RPA@r²SCAN predicts that W₂Ni₂Si₃Ge in #99 has a ΔE_f of 0.08 eV atom⁻¹.
PET-OMat-S (machine-learned potential) predicts that VZr₄C₃N₂ in #166 has a ΔE_f of -1.19 eV atom⁻¹.
GGA-PBEsol predicts that GeCrF6 in R-3 (remark: without LO-TO splitting) has a highest optical phonon frequency at Γ of 495 1/cm.
r²SCAN predicts that SrB₂S₄ in #148 (+2% biaxial strain parallel to (0001)) has an orientationally averaged effective hole mass (harmonic average) of 1.776 mₑ, an E_strain of 5.428 meV atom⁻¹ and an average in-plane stress (tensile positive) of 1.882 GPa.